First-principles data

We ran optB86b-vdW on TiMnIrNi [Pmmm, no. 47] (remark: not the ground state; doubtful: it includes the strain energy of another functional's geometry) and found that its formation energy is -0.45 eV/atom.